Computed values

Task: estimate the r2SCAN+rVV10 result for the (110) surface of HgCd2Te2Se (Cmc21) (ending in HgCdTeSe over Cd).
Answer: direction-averaged surface stress (tensile positive) 0.2 N/m

Q: What does r2SCAN with HSE06 band edges give for N on the O site in K$_2$O$_5$Si$_2$ (Cc) (under growth conditions most conducive to the defect, on the 4a site at (0.18, 0.17, 0.32)) (remark: further charges may be stable)?
A: The formation energy at the VBM for charge state 0 is 2.18 eV and the formation energy at the VBM for charge state -1 is 4.62 eV.

Task: estimate the r2SCAN with HSE06 band edges result for Li on the Mg site in melilite-type Ba$_2$MgO$_7$Si$_2$ (remark: further charges may be stable).
Answer: zero-phonon line (ZPL) for electron capture at q = 0 4.46 eV, relaxation energy for electron capture in charge state 0 1.31 eV, average phonon energy for electron capture in charge state 0 69 meV, Huang–Rhys factor S (lower bound, electron capture, q = 0) 18.9, classical barrier height E$_b$ for radiationless electron capture at defect charge 0 1.90 eV and E$_{em}$ (radiative e⁻ capture, initial charge 0) 3.15 eV

Task: estimate the r²SCAN result for a random solid solution of Hf$_{0.25}$Zr$_{0.75}$B$_2$ (P6/mmm).
Answer: E$_f$ -1.06 eV atom⁻¹

Q: What does r2SCAN+rVV10 with HSE06 band edges give for Mg on La's site in La2S3 (Pnma) (site 4c at 0.26 0.25 0.96, in the growth that favours it most)?
A: The formation energy at the VBM for charge state +1 is 1.03 eV, the formation energy at the VBM for charge state 0 is 1.64 eV and the formation energy at the VBM for charge state -1 is 2.40 eV.

Q: What does r2SCAN with HSE06 band edges give for a N vacancy in Hf$_3$N$_2$O$_3$ (Cm) (under growth conditions most conducive to the defect, on the 2a site at (0.16, 0, 0.51)) (remark: further charges may be stable)?
A: The ΔH$_f$ (E$_F$ = E$_{VBM}$ + E$_g$/2) is 1.61 eV.

Task: estimate the r2SCAN+rVV10 with HSE06 band edges result for a Br vacancy in C$_{12}$H$_{12}$Br$_2$CdN$_2$O$_2$ (P$\bar{1}$) (chemical potential limit: equilibrium with host decomposition phases) (remark: further charges may be stable).
Answer: formation energy at the VBM for charge state +1 -1.23 eV

Q: What does RPA+ on HSE06's orbitals give for diffusion of interstitial Ti in OZn (+4 charge state) (remark: In r2SCAN a form with the displaced host atom further from the guest, or the host further rearranged, lies up to 0.5 eV below the lowest compact form; this method missed its lab check)?
A: The E$_m$ in the (0 0 1) plane is 1.47 eV.

Q: What does r2SCAN+rVV10 with HSE06 band edges give for a Ga vacancy in AlGaTe$_3$ (Cc)?
A: The emission FWHM at 300 K for electron capture in charge state 0 is 0.34 eV.

Q: What does HSE give for the AlPt$_2$SbTi$_2$(101) surface (I$\bar{4}$2d) (TiSb-terminated, with Pt beneath, from the bulk band edges)?
A: The ionisation energy is 4.72 eV.

Q: What does r²SCAN give for the Cl$_2$Cu$_3$O$_4$Sr$_2$(103) surface (I4/mmm) (O$_2$Cl-terminated, with Sr beneath)?
A: The work function Φ is 4.50 eV.

Task: estimate the HSE result for B on the Mg site paired with interstitial H in MgO.
Answer: binding energy E$_b$ for (B$_{Mg}$–H$_{i}$) (q = +2) from B$_{Mg}$ (q = +1) + H$_{i}$ (q = +1) (positive means attraction) 1.16 eV and binding energy E$_b$ for (B$_{Mg}$–H$_{i}$) (q = 0) from B$_{Mg}$ (q = +1) + H$_{i}$ (q = -1) (positive means attraction) 4.21 eV

Q: What does PBE0 give for Ga on Al's site next to Mg on Al's site in wurtzite AlN (P63mc)?
A: The charge-state transition level (0/-1) referenced to the VBM is 1.08 eV.

Q: What does r2SCAN+rVV10 with HSE06 band edges give for S vacancy in SrIn2S4 (Fddd) (site 32h at 0.0 0.09 0.5) (remark: further charges may be stable)?
A: The charge-state transition level (+2/0) referenced to the VBM is 1.52 eV, the charge-state transition level (+2/0) under the CBM is 1.70 eV, the charge-state transition level (0/-1) referenced to the VBM is 2.97 eV and the charge-state transition level (0/-1) under the CBM is 0.25 eV.

Task: estimate the r²SCAN result for the (10-1) surface of Y6Ir2O (P21/c) (ending in 2 Y over Y).
Answer: work function Φ 2.76 eV

Q: What does DD-RSH-CAM give for a Te vacancy in AgAlTe$_2$ (I$\bar{4}$2d)?
A: The charge-state transition level (+2/0) referenced to the VBM is 0.64 eV, the charge-state transition level (+2/0) under the CBM is 1.85 eV, the charge-state transition level (0/-1) referenced to the VBM is 1.26 eV, the charge-state transition level (0/-1) under the CBM is 1.23 eV, the charge-state transition level (-1/-2) referenced to the VBM is 1.77 eV and the charge-state transition level (-1/-2) under the CBM is 0.73 eV.

Task: estimate the r²SCAN result for the (11-20) surface of Ni2Ta9S6 (P-62m) (ending in half a plane of S over Ta (out of Ta2S), S, half a plane of S and 2 Ta).
Answer: work function Φ 4.30 eV

Q: What does r2SCAN with HSE06 band edges give for P on the Si site in Ag$_2$MgS$_4$Si (I$\bar{4}$)?
A: The charge-state transition level (+1/0) referenced to the VBM is 2.18 eV, the charge-state transition level (+1/0) under the CBM is 0.75 eV, the charge-state transition level (0/-1) referenced to the VBM is 2.21 eV and the charge-state transition level (0/-1) under the CBM is 0.72 eV.

Task: estimate the HSE result for the Bi$_2$SnTe$_4$(10$\bar{1}$7) surface (R$\bar{3}$m) (Te-terminated, with Bi$_2$SnTe$_2$ beneath, from the bulk band edges).
Answer: ionisation energy 4.82 eV

Task: estimate the HSE result for P on Te's site next to a vacancy of Te in ZnTe (F-43m) (remark: the host may rearrange around P_Te–v_Te(-1); P_Te–v_Te can rearrange into a lower defect; v_Te can rearrange into a lower defect).
Answer: binding energy E$_b$ for Fermi level at the conduction band minimum (positive means attraction) 0.22 eV

Q: What does r²SCAN give for a dilute Se dopant in PrRhIn5 (P4/mmm, #123) (remark: it replaces In)?
A: The ΔH$_{soln}$ (at solute saturation) is 1.94 eV and the volume difference relative to the pure host is 2.4 Å³ per solute atom.

Q: What does r²SCAN give for diffusion of interstitial Mg in BN (F$\bar{4}$3m) (zinc-blende, +2 charge state)?
A: The 3D migration barrier is 1.29 eV.

Task: estimate the r2SCAN+rVV10 with HSE06 band edges result for interstitial H in Mg3Te2Se (Cc).
Answer: charge-state transition level (+1/-1) referenced to the VBM 1.41 eV and charge-state transition level (+1/-1) under the CBM 1.80 eV

Q: What does r2SCAN+rVV10 with HSE06 band edges give for Ba on Cd's site in CaAl2Si2-type BaCd2As2 (P-3m1) (in the growth that favours it most)?
A: The ΔH$_f$ (E$_F$ = E$_{VBM}$ + E$_g$/2) is 1.65 eV.